First-principles data

Formula & Case & Functional & Work function φ [eV] & measured \\
\hline
R8 Ge & (10-11) slab & r2SCAN meta-GGA & 4.62 & Ge (diamond, Fd-3m): work function = 4.56 eV (293 K, photoelectric) \\